Computed values

monoclinic ScAlO3 (scandium aluminate) (Cm, No. 8) by PBEsol (remark: doubtful) => electron band mass 1.27 m_0
half-Heusler FeTaSb, ε_[110] = -1.5%, uniaxial by PBE (remark: doubtful) => electron band mass 0.34 m_0